| crystal | symmetry | system | theory | remark | result |
|---|---|---|---|---|---|
| potassium sodium gold telluride KNaAu2Te2 | P-3m1 | using the KNaAg2Te2 cell parameters | DFT-HSE06 | - | computed energy gap 0.00 eV |
| gallium aluminum indium nitride Ga2Al5InN8 | Pm | - | DFT-HSE06 | doubtful: it includes the strain energy of another functional's geometry | energy of mixing ΔE_mix (reference states: GaAl3N4 and GaIn3N4, both in space group Pmn21) 24.19 meV/atom |
| Ru-Rh-Ni compound Ru2RhNi | P2/m | - | DFT-r2SCAN | - | λ_e-ph 0.625; electronic mean free path ℓ at 300 K 3.760 nm |
| magnesium mercury zinc telluride Mg2HgZnTe4 | Pmm2 | biaxial ε_∥ = +0.8%, (100) plane | DFT-r2SCAN | - | strain energy per atom 0.948 meV/atom; average in-plane stress (tensile positive) 0.574 GPa |